First-principles data

Within RPBE//rev-vdW-DF2, the elementary step cyclo[CCH(O)CHCHCH]* + O* -> cyclo[C(O)CCHCHCH]* + OH* on the Cu(111) surface (remark: not checked against measurements) is found to have a reaction energy (each species adsorbed separately) of -0.48 eV.